HSE06 gives LaCuHgAu (Amm2) (superlattice period 1 + 1) a computed band gap of 0.00 eV.
BEEF-vdW gives Hf2Zr2C (P4/mmm) (superlattice period 3 + 3) a computed band gap of 0.00 eV.
HSE06 predicts that Ni2C (P63/mmc) has a computed band gap of 0.00 eV.
HSE06 gives ZnCd5SeSTe4 (P3m1) (superlattice period 1 + 1) a computed band gap of 1.14 eV.
HSE06 predicts that orthorhombic RhSi has a computed band gap of 0.00 eV.
r2SCAN predicts that ScTaN2 (R3m) has a computed band gap of 0.00 eV.
HSE06 gives TaMoS3Se (Pmc21) a computed band gap of 0.00 eV.
r²SCAN+D3(BJ)-ATM gives Y10CP (R-3m) (superlattice period 2 + 2) a computed band gap of 0.00 eV.
r2SCAN gives a two-dimensional crystal of LaFI2 (2L, parallel orientation, I eclipsing I) a computed band gap of 3.09 eV.
SCAN gives TaTiIr2Rh2Zn2 (P-4m2) (superlattice period 1 + 1) a computed band gap of 0.00 eV.
HSE06 gives Au4AgIn (Cmmm) a computed band gap of 0.00 eV.
HSE06 predicts that Y2CdAg (Fm-3m) has a computed band gap of 0.00 eV.